First-principles data

At the r2SCAN+D3(BJ) level, V2Sn2S3Se5 (Cm, monoclinic) shows a net magnetic moment of 0.2 μB per atom.
At the PBEsol+DMFT level, the (100) surface of GdMn2Si2 (I4/mmm) (7.7 Å film) shows a largest lasting moment of a d shell in the paramagnet of 2.937 μB and a largest instantaneous moment of a d shell of 3.208 μB.
According to PBEsol+SOC, a NbMnRuIr(110) slab (F-43m, cubic) (4.4 Å thin film) has a surface energy of 2.4 J/m².
According to LDA, a Zr8N2O(010) slab (C2/m, monoclinic) (11.5 Å thin film) (remark: doubtful: it includes the strain energy of another functional's geometry) has a surface energy of 2.4 J/m².
According to r2SCAN, Mg substituting for Cr (12-fold site) in Cr (Pm-3n) (6.25% Mg) has a lattice constant a of 4.550 Å and a change in volume per atom of 2.751 %.
According to SOGGA, a neutral vacant silicon site (VSi) (site 8 of 8) in SnSi8C (P1, triclinic) (supercell of 30 atoms) has a calculated gap between filled and empty levels of 0.000 eV.
At the HSE06 level, Mg2CdZnTe4 (R3m, rhombohedral) shows a calculated band gap of 2.1 eV.
At the SevenNet-l3i5 (machine-learned potential) level, neutral antisite nickel on the cobalt sublattice (NiCo) in Rb2CoNi2S4 (Fmmm, orthorhombic) (36-atom supercell, elemental reference states) shows a formation energy of -0.3 eV.
According to PBEsol+D3(BJ), RbBiH (P-1, triclinic) has a calculated band gap of 0.0 eV.
According to SevenNet-l3i5 (machine-learned potential), SrLaAuSTe2 (Cmcm, orthorhombic) has a volume of 30 Å³ per atom.
At the r2SCAN level, a silicon-on-aluminum substitution (SiAl) in SrTaIr2Al (I-4m2, tetragonal) (on 1 of 5 sublattice sites) shows a substitution energy of 0.3 eV.
According to r2SCAN, a Si2CSn(100) slab (Fmm2, orthorhombic) (16.5 Å thin film) has an electron affinity of 4.1 eV.
At the PBEsol level, Ta4Al2CN (P-3m1, trigonal) (remark: without LO-TO splitting) shows a highest zone-center phonon frequency of 698 cm⁻¹.
At the TPSS level, a NaF3(11-20) slab (R-3m, rhombohedral) (7.4 Å thin film) shows an ionization potential of 8.0 eV.
At the HSE06 level, a manganese-on-vanadium substitution (Mn_V) in trirutile WV2O6 (on 1 of 8 sublattice sites) shows a density of states within about 0.4 eV of the Fermi level of 0.044 states/eV per atom, a spin polarisation near the Fermi level of 100 %, a net spin moment of the cell of 18 μB and a largest spin moment on one atom of 3.817 μB.
At the PBEsol level, an indium-on-tin substitution (InSn) in Cu2ZnSnS4 (P-42c, tetragonal) (on 1 of 4 sublattice sites) shows a substitution energy of -0.3 eV.
According to HSE12, a ZnBr2(110) slab (I-42d, tetragonal) (10.2 Å thin film) has an electron affinity of 3.4 eV.
At the PBEsol level, BaPdCuSb2 (P4/nmm, tetragonal) (remark: without LO-TO splitting) shows a highest zone-center phonon frequency of 172 cm⁻¹.
According to DD-r2SCANH, RaPtBr2Cl4 (C2, monoclinic) has a calculated band gap of 3.2 eV.
According to EAM (force field), a Pd4Au3(010) slab (Immm, orthorhombic) (5.9 Å thin film) has a surface energy of 1.4 J/m².
According to HSE06, Lu substituting for Sc in Sc2MoSi2 (P4/mbm) (1 in 12) has a substitution energy of 0.4 eV.
At the HSE03 level, CaAg2ZnF8 (C2/m, monoclinic) shows a calculated band gap of 0.0 eV.
At the PET-OMat-S (machine-learned potential) level, Zr4Nb4Ni (I4/mmm, tetragonal) shows a shear modulus (Hill average) of 9.10 GPa, a Young's modulus (Hill average) of 26.60 GPa, an elastic constant C11 of 151.3 GPa, an elastic constant C12 of 105.5 GPa, an elastic constant C13 of 103.3 GPa and an elastic constant C33 of 128.7 GPa.
At the PBEsol level, the (010) surface of HgZn2S3 (Fdd2) (5.9 Å film) shows an ionization potential of 5.8 eV.
At the r2SCAN+D3(BJ) level, TiHf3Se8 (P2/m, monoclinic) shows a hole mass (harmonic mean over directions) of 0.223 m_e.
At the r2SCAN level, a neutral Pb vacancy (site 2 of 2) in Pb3CdSeTe3 (Pmmm) (32-atom cell) shows a mean outward shift of the defect site's first shell of neighbours of 0.003 Å and a largest shift of a host atom of 0.157 Å.
At the PBEsol+SOC level, Y2ZnMnO6 (C2/m, monoclinic) shows a largest spin moment on one atom of 2.701 μB and a largest orbital moment on one atom, in size of 0.022 μB.
According to SCAN+rVV10, ZrCuGa (P-6m2) has a density of states within about 0.2 eV of the Fermi level of 0.280 states/eV per atom.
At the r2SCAN level, a TaNb3C2(010) slab (Pmn21, orthorhombic) (10.9 Å thin film) shows a mean distance to the nearest neighbour of 2.144 Å, a distance between the film's outermost nuclei of 9.535 Å and a shortest distance between two atoms of 2.086 Å.
At the PBEsol level, Ag2TaPO6 (C2/m, monoclinic) shows a formation energy of -1.8 eV per atom.
At the r2SCAN level, a Hf2PdCu(110) slab (P4/mmm, tetragonal) (6.9 Å thin film) shows a work function of 4.0 eV.
At the r2SCAN level, a Zr4NiBi2(101) slab (I4/mcm, tetragonal) (4.6 Å thin film) shows a mean distance to the nearest neighbour of 2.672 Å, a distance between the film's outermost nuclei of 3.935 Å and a shortest distance between two atoms of 2.441 Å.